Computed values

monoclinic HfO2 (space group P21/c), S on O's site, on the O site with 3 Hf neighbours at a mean 2.08 Å, net spin 1 μB at charge +5 and 0 μB at charge +4 by DD-r2SCAN (remark: it has rearranged away from the named sites; one charge is never the lowest (negative U); the same atoms are lower as another defect; an unsure charge correction; such values missed their lab check) => vertical emission energy if radiative (electron capture at charge +5) 4.41 eV